First-principles data

At the r2SCAN + Landauer transport level, fcc Cu Σ7 (111) twist boundary with Ni (on Cu sites, solute coverage 2.58 atoms/nm²) (remark: this method missed its lab check on pure metals' clean boundaries; the solute hardly binds there; the solute's site lies off the boundary plane; the solute changed the boundary's structure; may not be converged) shows a RA_doped − RA_clean of 0.053 fΩ m², a specific resistance of 0.157 fΩ m², a ⟨R⟩, average electron reflection probability of 14.9 % and a Landauer conductance per unit area of 0.9495 ×10¹⁵ S/m². At the r2SCAN + Landauer transport level, Mn substituting for Al at the Σ7 (321)[-111] symmetric tilt grain boundary in CsCl-type NiAl (3.26 solute atoms per nm²) (remark: this method missed its lab check on pure metals' clean boundaries; the functionals differ widely on the added resistance; what a magnetic solute adds depends strongly on the functional; may not be converged) shows a RA_doped − RA_clean of 0.045 fΩ m², a specific resistance of 0.784 fΩ m², a ⟨R⟩, average electron reflection probability of 45.1 % and a Landauer conductance per unit area of 0.5747 ×10¹⁵ S/m². At the r2SCAN + Landauer transport level, asymmetric CSL grain boundary in bcc W (Σ = 27, 35.4°, (1 -4 1)/(-11 -4 5)) with an O interstitial (site ranked 80 of 88 by stability with a machine-learned interatomic potential (1 = most stable), 0.78 solute atoms/nm²) (remark: this method missed its lab check on pure metals' clean boundaries; it moved off that site as it relaxed) shows a RA_doped − RA_clean of 0.206 fΩ m², a specific resistance of 1.66 fΩ m², a 1 − T̄ for electrons incident from the (1 -4 1) grain (T̄ = mean transmission probability) of 59.2 %, a 1 − T̄ for electrons incident from the (-11 -4 5) grain (T̄ = mean transmission probability) of 58.2 % and a Landauer conductance per unit area of 0.3538 ×10¹⁵ S/m². At the LAK + Landauer transport level, Ta at the Σ9 (221)[1-10] symmetric tilt grain boundary in fcc Ir (on Ir sites, solute coverage 2.25 atoms/nm²) (remark: the same calculation in r2SCAN missed its lab check on pure metals' clean boundaries; may not be converged) shows a RA_doped − RA_clean of 0.153 fΩ m², a specific resistance of 0.828 fΩ m², a ⟨R⟩, average electron reflection probability of 61.5 % and a Landauer conductance per unit area of 0.7425 ×10¹⁵ S/m². At the PBEsol + Landauer transport level, Zn at the grain boundary of a Σ5 (001) twist bicrystal of fcc Rh (on Rh sites, solute coverage 2.77 atoms/nm²) (remark: the same calculation in r2SCAN missed its lab check on pure metals' clean boundaries; may not be converged) shows a RA_doped − RA_clean of 0.090 fΩ m², a specific resistance of 0.511 fΩ m², a ⟨R⟩, average electron reflection probability of 54.7 % and a Landauer conductance per unit area of 1.070 ×10¹⁵ S/m². At the LAK + Landauer transport level, Zn solute at the Σ19(116)[1-10] symmetric tilt GB in bcc Mo (on Mo sites, solute coverage 1.63 atoms/nm²) (remark: the same calculation in r2SCAN missed its lab check on pure metals' clean boundaries; may not be converged) shows a RA_doped − RA_clean of 0.001 fΩ m², a specific resistance of 0.898 fΩ m², a ⟨R⟩, average electron reflection probability of 51.7 % and a Landauer conductance per unit area of 0.5752 ×10¹⁵ S/m².